crystal, space group, case, theory, calculated widest gap near the Fermi level [eV], calculated gap between filled and empty levels [eV]
monoclinic potassium lead zirconium selenide K₂PbZrSe₄, P2/m, "phosphorus incorporated on the selenium sublattice (6-fold site), on 1 of 16 sublattice sites", r2SCAN+rVV10, 0.705, 0.000